Crystal; System; Method; Remark; Hf-O bond length (min) [Å]; Longest Hf–O bond length [Å]
bare m-HfO2(001) surface; "surface Hf atom (bonded to 6 O; 0.8 Å below the adsorbate-free surface's top heavy atom) beside intact adsorbed B2H6, coverage 0.95 × 10¹⁴ cm⁻²"; r2SCAN+rVV10; "the surface is metastable, as it has a lower form; at best metastable, as a reacted form is lower; a bond of the surface opens"; 2.04; 2.25